Formula & Space group & Case & Theory & Result \\
\hline
Sc$_{3}$CoRh$_{2}$Pt$_{6}$ intermetallic & C2/m & - & optB88-vdW & net magnetic moment 0.14 μB/atom \\
hafnium zirconium cobalt arsenide HfZrCoAs & - & (100)-cut slab, ~10 Å thick, indexed on the ordered crystal's axes, outermost As replaced by Sb & HSEsol & theoretical band gap 0.00 eV \\